the reactant complex of the gas-phase silylation MoF5 + SiH2Cl2 → Mo(SiHCl2)F4 + HF, doublet
functional: PW6B95-D3(BJ)//ωB97X-D3(BJ)
remark: not checked against measurements
enthalpy at 298 K relative to the separated reactants: -31.6 kJ/mol

product complex of the gas-phase ligand exchange MnCp2 + AlCl3 → MnCpCl + AlCpCl2, sextet
functional: ωB97M-V//ωB97X-D3(BJ) (ωB97X-V for some structures)
remark: not checked against measurements; a ground state's spin is unsure
enthalpy at 298 K relative to the separated reactants: -127.4 kJ/mol